[GFN1-xTB (tight binding)] GeN4Si2 in Cc, #9, +1% uniaxial strain parallel to [010]: strain energy E_s = 0.791 meV per atom, applied uniaxial stress (σ > 0 for tension) = 2.341 GPa
[DFT (LDA)] AgCoInPd3 in P3m1, #156: magnetic moment per atom = 0.3 μ_B/atom